Computed values

Calculations on PtAu2 (C2/m, #12) with PBEsol yield a lowest optical phonon at the zone centre (negative if imaginary) of 79.05 cm⁻¹.

With r2SCAN, we obtain for epsilon-Ag3Sn (Pmmn, #59) ((001) plane strained biaxially by +1%) a lowest optical phonon at the zone centre (negative if imaginary) of 62.43 cm⁻¹.

Calculations on platinum ditelluride (Pnnm, #58) with PBEsol yield a lowest optical phonon at the zone centre (negative if imaginary) of 24.73 cm⁻¹.

Calculations on RbMoSO6 (P312, #149) with MACE-MPA-0 (machine-learned potential) yield a lowest optical phonon at the zone centre (negative if imaginary) of 74.99 cm⁻¹.

Calculations on ζ′-Au5Sn (under an applied pressure of 10 GPa) with r2SCAN yield a lowest optical phonon at the zone centre (negative if imaginary) of 45.55 cm⁻¹.

With PBEsol, we obtain for VPt (P4/mmm, #123) ((001) plane strained biaxially by -2%) a lowest optical phonon at the zone centre (negative if imaginary) of 180.2 cm⁻¹.

Calculations on MgCd4Te5 (I-4m2, #119) ((001) plane strained biaxially by -2%) with r2SCAN yield a lowest optical phonon at the zone centre (negative if imaginary) of 28.68 cm⁻¹.

With PBEsol+U, we obtain for wurtzite zinc selenide (P63mc, #186) (under uniaxial strain of +1% in the [11-20] direction, other dimensions fixed) a lowest optical phonon at the zone centre (negative if imaginary) of 52.15 cm⁻¹, a mean electronic relative permittivity of 7.072 and a long-wavelength refractive index (mean over directions) of 2.659. Experimentally, unstrained ZnSe (F-43m) has an electronic permittivity of 5.75 (286 K) and a refractive index of 2.4 (infrared).

Calculations on LiIrO2 (P-3m1) with SevenNet-l3i5 (machine-learned potential) yield a lowest optical phonon at the zone centre (negative if imaginary) of -90.80 cm⁻¹.

Calculations on CH4 (I-43m) (at 2 GPa) with HSE06+D3 (remark: doubtful: the pseudopotential, basis or grid may have caused an error) yield a lowest optical phonon at the zone centre (negative if imaginary) of 231.7 cm⁻¹.

With MACE-MPA-0 (machine-learned potential), we obtain for NaLiTeO4 (I-4, #82) (remark: doubtful: it relaxed to a cell whose proportions differ from the given one's by over 8%) a lowest optical phonon at the zone centre (negative if imaginary) of 131.8 cm⁻¹.

With PBEsol, we obtain for AgSb3S6 (P-1) (on the lattice of AgBi3S6) (remark: doubtful: differences from other cells or methods may come from unequal k-meshes, smearings or other settings) a lowest optical phonon at the zone centre (negative if imaginary) of -27.83 cm⁻¹.

With r2SCAN+D4, we obtain for Be2CdSe2Te (Cmc21, #36) a lowest optical phonon at the zone centre (negative if imaginary) of 50.11 cm⁻¹, a mean electronic relative permittivity of 6.611 and a long-wavelength refractive index (mean over directions) of 2.571.

Calculations on In2CdF4 (I4/mmm, #139) with r2SCAN+rVV10 yield a lowest optical phonon at the zone centre (negative if imaginary) of 62.55 cm⁻¹.

Calculations on rhombohedral boron nitride with rev-vdW-DF2 yield a lowest optical phonon at the zone centre (negative if imaginary) of 740.0 cm⁻¹, a mean lattice thermal conductivity at 300 K of 242.0 W/(m K), a lattice thermal conductivity across the c axis at 300 K of 359.3 W/(m K) and a mean lattice thermal conductivity at 300 K with a single isotope of each element of 291.1 W/(m K). When BN (h-BN, P63/mmc) is measured, the thermal conductivity is 390 W/(m K) (in the basal plane, 298 K). When BN (zinc blende, F-43m) is measured, the thermal conductivity is 740 W/(m K) (300 K, highest experimentally achieved).

With PBEsol, we obtain for Ga2Al2P3Bi (P3m1, #156) a lowest optical phonon at the zone centre (negative if imaginary) of 33.87 cm⁻¹.

Calculations on V3ZnCu (I4mm) with PET-OMat-S (machine-learned potential) yield a lowest optical phonon at the zone centre (negative if imaginary) of 125.8 cm⁻¹.

With MACE-MPA-0+D3(BJ) (machine-learned potential), we obtain for CaCdZn2S4 (Amm2, #38) a lowest optical phonon at the zone centre (negative if imaginary) of 41.10 cm⁻¹.

With MACE-MPA-0 (machine-learned potential), we obtain for Ca2Cu3Sb (R-3m, #166) (remark: doubtful: it relaxed to a cell whose proportions differ from the given one's by over 8%) a lowest optical phonon at the zone centre (negative if imaginary) of 76.41 cm⁻¹.

With HSE06+D3(BJ), we obtain for InAlGa2TeSe3 (Cm) (+1.6% biaxial strain in the (100) plane, other dimensions held) a lowest optical phonon at the zone centre (negative if imaginary) of 48.73 cm⁻¹.

With r2SCAN, we obtain for CuMnAs (P4/nmm, #129) (-3% equibiaxial strain in (001), other strain components zero) (remark: not the ground state; doubtful: it relaxed to a cell whose proportions differ from the given one's by over 8%) a lowest optical phonon at the zone centre (negative if imaginary) of 68.81 cm⁻¹.

With PBEsol, we obtain for SrAgZn (Imm2, #44) a lowest optical phonon at the zone centre (negative if imaginary) of 68.90 cm⁻¹, an electron-phonon coupling constant λ of 0.343 and an electrons' mean free path at 300 K of 7.384 nm.

Calculations on Ti3CuAl2 (P4/mmm, #123) with PBEsol yield a lowest optical phonon at the zone centre (negative if imaginary) of 124.2 cm⁻¹, a resistivity from phonons at 300 K (in the basal plane) of 22.71 μΩ cm, a resistivity from phonons at 300 K (along c) of 46.55 μΩ cm, an electron-phonon coupling constant λ of 0.332 and an electrons' mean free path at 300 K of 5.143 nm.

With r2SCAN, we obtain for InGa4PAs4 (R3m, #160) (under an applied pressure of 2 GPa) a lowest optical phonon at the zone centre (negative if imaginary) of 38.67 cm⁻¹.